Calculated properties

wurtzite GaN (P63mc), In on Ga's site next to a vacancy of Ga; r2SCAN (remark: In_Ga–v_Ga can rearrange into a lower defect); ΔE relative to the closest pair (lowest found, q = -3, d = 4.5 Å): 0.00 eV